Simulation summary

r2SCAN + T-matrix and Boltzmann transport gives As on Si's site in 3C-SiC [F-43m] (charge +1, no free-carrier scattering, 1e20 defects/cm³) (remark: this method missed its lab check on dopants that give free carriers; the defect's scattering is probably a little low; may not be converged in the phonon mesh) a lattice thermal conductivity κL at 300 K including only the force-constant perturbation of the defect of 489 W/mK.
PBEsol (partly with r2SCAN force constants) + T-matrix and Boltzmann transport gives In_Hf in monoclinic hafnium oxide (direction-averaged, q = -1, n_def = 1e20 cm⁻³, carrier-phonon scattering not included) (remark: the same calculation in r2SCAN missed its lab check on dopants that give free carriers; the defect's scattering is probably a little low; the host's anharmonic force constants fit less well than usual) a lattice thermal conductivity (T = 300 K, boundary mean free path Λb = 20 nm) of 5.16 W/mK, a lattice thermal conductivity (T = 300 K, boundary mean free path Λb = 100 nm) of 8.05 W/mK and a lattice thermal conductivity (T = 300 K, boundary mean free path Λb = 1000 nm) of 11.1 W/mK.
HSE06 (partly with r2SCAN force constants) + T-matrix and Boltzmann transport predicts that Sc_Al in aluminum nitride (AlN) (charge q = 0, n_def = 1×10²⁰ cm⁻³) (remark: the same calculation in r2SCAN missed its lab check) has a κL (⊥ c, 300 K) of 205 W/mK and a c-axis lattice thermal conductivity κL at 300 K of 191 W/mK.
HSE06 (partly with r2SCAN force constants) + T-matrix and Boltzmann transport gives gallium vacancies in beta-gallium oxide [C2/m, no. 12] (tetrahedral Ga site, q = -3, free-carrier scattering neglected, defect concentration 1 × 10²⁰ cm⁻³, lattice parameters b < c < a) (remark: the same calculation in r2SCAN missed its lab check on dopants that give free carriers; the defect's scattering is probably a little low; the change in the bonds probably reaches beyond the atoms calculated; a lower structure may have been missed; this charge state may not be the stable one) a κph (∥ a, 300 K) of 9.50 W/mK, a b-axis lattice thermal conductivity κ_lat at 300 K of 14.0 W/mK and a lattice contribution to the thermal conductivity normal to both the a and b axes at 300 K of 12.2 W/mK.
HSE06 (partly with r2SCAN force constants) + T-matrix and Boltzmann transport predicts that Cu_i in germanium (Ge) (+1 charge state, 1 × 10²⁰ defects per cm³, excluding phonon scattering by free carriers) (remark: the same calculation in r2SCAN missed its lab check on dopants that give free carriers; rough, as an atom is too loosely held to be harmonic; rough, as it relaxed to another structure than r2SCAN's; that move may be an artifact of one k-point) has a κ_lat at 300 K with defect-induced IFC changes alone (defect mass set to zero) of 46.9 W/mK.
PBEsol (partly with r2SCAN force constants) + T-matrix and Boltzmann transport gives Fe_Ga in gallium nitride (GaN) (isotropic average, defect density 1e20 cm-3, +1 charge state, 4 unpaired spins, electron-phonon scattering not included) (remark: the same calculation in r2SCAN missed its lab check on dopants that give free carriers; the defect's scattering is probably a little low; leaves out scattering by the defect's spin or reorientation; from a small supercell, whose images affect the defect strongly; sensitive to a small gap between the defect's levels) a lattice thermal conductivity κL at 300 K including only the force-constant perturbation of the defect of 110 W/mK.
r2SCAN + T-matrix and Boltzmann transport predicts that N_O in alpha-alumina [R-3c, no. 167] (q = -1, without phonon-carrier scattering, orientational average) (remark: this method missed its lab check on dopants that give free carriers; the defect's scattering is probably a little low) has a kL (300 K, defect conc. 1e17 cm⁻³) of 39.5 W/mK, a 300 K lattice thermal conductivity at a defect density of 1E18 cm-3 of 39.5 W/mK, a phonon thermal conductivity at 300 K and a defect density of 1 × 10¹⁹ cm⁻³ of 39.4 W/mK, a phonon thermal conductivity at 300 K and a defect density of 1 × 10²⁰ cm⁻³ of 38.1 W/mK and a lattice thermal conductivity at 300 K for a defect concentration of 1 × 10²¹ cm⁻³ of 31.8 W/mK.
HSE06 (partly with r2SCAN force constants) + T-matrix and Boltzmann transport predicts that Ti_C in cubic diamond (carbon) (charge q = 0, n_def = 1×10²⁰ cm⁻³) (remark: the same calculation in r2SCAN missed its lab check; from a small supercell, whose images affect the defect strongly) has a lattice thermal conductivity (T = 300 K, boundary mean free path Λb = 20 nm) of 60.4 W/mK, a lattice thermal conductivity (T = 300 K, boundary mean free path Λb = 100 nm) of 151 W/mK and a lattice thermal conductivity (T = 300 K, boundary mean free path Λb = 1000 nm) of 276 W/mK.
PBEsol (partly with r2SCAN force constants) + T-matrix and Boltzmann transport gives Ge_In in indium gallium zinc oxide (ZnInGaO4) [R3m, no. 160] (ordered approximant, 1e20 defects/cc, each with charge +1, excl. free-carrier scattering, directional avg.) (remark: the same calculation in r2SCAN missed its lab check on dopants that give free carriers; the defect's scattering is probably a little low; the real, disordered material conducts heat much less well) a lattice thermal conductivity (T = 300 K, boundary mean free path Λb = 20 nm) of 5.08 W/mK, a lattice thermal conductivity (T = 300 K, boundary mean free path Λb = 100 nm) of 8.92 W/mK and a lattice thermal conductivity (T = 300 K, boundary mean free path Λb = 1000 nm) of 15.2 W/mK.
PBEsol (partly with r2SCAN force constants) + Boltzmann transport (3- and 4-phonon and isotope scattering) predicts that silicon (Si) (remark: only informally compared with measurements) has a lattice thermal conductivity (T = 300 K, boundary mean free path Λb = 20 nm) of 15.2 W/mK, a lattice thermal conductivity (T = 300 K, boundary mean free path Λb = 100 nm) of 36.1 W/mK and a lattice thermal conductivity (T = 300 K, boundary mean free path Λb = 1000 nm) of 72.9 W/mK.
HSE06 (partly with r2SCAN force constants) + T-matrix and Boltzmann transport gives Be_Ge in zinc-blende Ge0.5Si0.5 (ordered structure, -2 charge state, defect concentration 1×10²⁰ cm⁻³, electron-phonon scattering neglected) (remark: the same calculation in r2SCAN missed its lab check on dopants that give free carriers; from a small supercell, whose images affect the defect strongly; the real, disordered material conducts heat much less well) a κL (300 K, defect mass perturbation only) of 86.2 W/mK and a lattice thermal conductivity κL at 300 K including only the force-constant perturbation of the defect of 109 W/mK.
r2SCAN + T-matrix and Boltzmann transport gives Na_Ga in gallium arsenide (GaAs) (-2 charge state, 1 × 10²⁰ defects per cm³, excluding phonon scattering by free carriers) (remark: this method missed its lab check on dopants that give free carriers) a κL (300 K, defect mass perturbation only) of 36.8 W/mK.
HSE06 (partly with r2SCAN force constants) + T-matrix and Boltzmann transport predicts that Ta on Sn's site in rutile SnO2 [P42/mnm] (charge +1, no free-carrier scattering, 1e20 defects/cm³, averaged over directions) (remark: the same calculation in r2SCAN missed its lab check on dopants that give free carriers; the defect's scattering is probably a little low) has a lattice thermal conductivity (T = 300 K, boundary mean free path Λb = 20 nm) of 10.9 W/mK, a lattice thermal conductivity (T = 300 K, boundary mean free path Λb = 100 nm) of 19.4 W/mK and a lattice thermal conductivity (T = 300 K, boundary mean free path Λb = 1000 nm) of 29.6 W/mK.
PBEsol (partly with r2SCAN force constants) + T-matrix and Boltzmann transport predicts that a vanadium atom occupying an Al lattice site in aluminum arsenide (AlAs) (1×10^20 uncharged defects per cm³, each with 2 unpaired electrons) (remark: the same calculation in r2SCAN missed its lab check; leaves out scattering by the defect's spin or reorientation) has a lattice thermal conductivity (T = 300 K, boundary mean free path Λb = 20 nm) of 6.88 W/mK, a lattice thermal conductivity (T = 300 K, boundary mean free path Λb = 100 nm) of 15.2 W/mK and a lattice thermal conductivity (T = 300 K, boundary mean free path Λb = 1000 nm) of 29.8 W/mK.
HSE06 (partly with r2SCAN force constants) + T-matrix and Boltzmann transport gives F_i in zinc-blende boron nitride (-1 charge state, 1 × 10²⁰ defects per cm³, excluding phonon scattering by free carriers) (remark: the same calculation in r2SCAN missed its lab check on dopants that give free carriers; the defect's scattering is probably a little low) a lattice thermal conductivity (T = 300 K, boundary mean free path Λb = 20 nm) of 52.2 W/mK, a lattice thermal conductivity (T = 300 K, boundary mean free path Λb = 100 nm) of 117 W/mK and a lattice thermal conductivity (T = 300 K, boundary mean free path Λb = 1000 nm) of 214 W/mK.
HSE06 (partly with r2SCAN force constants) + T-matrix and Boltzmann transport predicts that N_P in indium phosphide (InP) (charge q = 0, n_def = 1×10²⁰ cm⁻³) (remark: the same calculation in r2SCAN missed its lab check) has a lattice thermal conductivity (T = 300 K, boundary mean free path Λb = 20 nm) of 4.25 W/mK, a lattice thermal conductivity (T = 300 K, boundary mean free path Λb = 100 nm) of 10.8 W/mK and a lattice thermal conductivity (T = 300 K, boundary mean free path Λb = 1000 nm) of 26.3 W/mK.
HSE06 (partly with r2SCAN force constants) + T-matrix and Boltzmann transport gives Si_As in cubic boron arsenide (-1 charge state, 1 × 10²⁰ defects per cm³, excluding phonon scattering by free carriers) (remark: the same calculation in r2SCAN missed its lab check on dopants that give free carriers) a κL (300 K, defect mass perturbation only) of 274 W/mK and a lattice thermal conductivity κL at 300 K including only the force-constant perturbation of the defect of 930 W/mK.
PBEsol (partly with r2SCAN force constants) + T-matrix and Boltzmann transport gives C_O in magnesium oxide (MgO) (defects of charge -2, ignoring scattering from mobile carriers) (remark: the same calculation in r2SCAN missed its lab check on dopants that give free carriers; the defect's scattering is probably a little low) a kL (300 K, defect conc. 1e17 cm⁻³) of 54.2 W/mK, a 300 K lattice thermal conductivity at a defect density of 1E18 cm-3 of 54.1 W/mK, a phonon thermal conductivity at 300 K and a defect density of 1 × 10¹⁹ cm⁻³ of 53.0 W/mK, a phonon thermal conductivity at 300 K and a defect density of 1 × 10²⁰ cm⁻³ of 45.4 W/mK and a lattice thermal conductivity at 300 K for a defect concentration of 1 × 10²¹ cm⁻³ of 28.5 W/mK.
r2SCAN + T-matrix and Boltzmann transport predicts that B_Si in beta-silicon nitride [P63/m, no. 176] (direction-averaged, q = -1, n_def = 1e20 cm⁻³, carrier-phonon scattering not included) (remark: this method missed its lab check on dopants that give free carriers; this method makes the pure crystal's conductivity far too high) has a κL (300 K, defect mass perturbation only) of 182 W/mK.
HSE06 (partly with r2SCAN force constants) + T-matrix and Boltzmann transport gives As_Al in zinc-blende aluminum phosphide (+2 charge state, 1 × 10²⁰ defects per cm³, excluding phonon scattering by free carriers) (remark: the same calculation in r2SCAN missed its lab check on dopants that give free carriers; the defect's scattering is probably a little low) a lattice thermal conductivity κL at 300 K including only the force-constant perturbation of the defect of 82.2 W/mK.
r2SCAN + T-matrix and Boltzmann transport gives K_In in bixbyite indium oxide (In site with S6 symmetry, charge state -2, free-carrier scattering neglected, defect concentration 1 × 10²⁰ cm⁻³) (remark: this method missed its lab check on dopants that give free carriers; the defect's scattering is probably a little low; rough, as an atom is too loosely held to be harmonic) a lattice thermal conductivity (T = 300 K, boundary mean free path Λb = 20 nm) of 3.49 W/mK, a lattice thermal conductivity (T = 300 K, boundary mean free path Λb = 100 nm) of 5.63 W/mK and a lattice thermal conductivity (T = 300 K, boundary mean free path Λb = 1000 nm) of 9.34 W/mK.
PBEsol (partly with r2SCAN force constants) + T-matrix and Boltzmann transport predicts that Sn on Sb's site in AlSb [F-43m] (charge -1, no free-carrier scattering, 1e20 defects/cm³) (remark: the same calculation in r2SCAN missed its lab check on dopants that give free carriers; the defect's scattering is probably a little low; the change in the bonds probably reaches beyond the atoms calculated) has a lattice thermal conductivity κL at 300 K including only the force-constant perturbation of the defect of 35.9 W/mK.